Computed values

When rutile stannic oxide (-2.4% equibiaxial strain in (110)) is calculated with PET-MAD-S 1.6 (machine-learned potential) (remark: without LO-TO splitting), the highest phonon wavenumber at q = 0 (without LO–TO splitting) is 819 cm⁻¹. Measurements on unstrained SnO2 (rutile, P42/mnm) find a highest zone-centre phonon of 777 cm⁻¹ (single crystal, B2g mode).
We ran r²SCAN on Li2HOI [Pnma] (remark: without LO-TO splitting) and found that its highest phonon wavenumber at q = 0 (without LO–TO splitting) is 3692 cm⁻¹.